When an ordered substitutional alloy with Al occupying 1/4 of the Ga sites in GaAs (F-43m, cubic) (neutral Ga3AlAs4 cell of symmetry P-43m, in tension along [111], other stresses relaxed) is calculated with HSE06 on r2SCAN geometries (remark: on a coarse k-mesh that may miss the band edges), the band gap (from the highest filled to the lowest empty level, so zero if the guest adds carriers, at r2SCAN's highest stress) is 0.33 eV.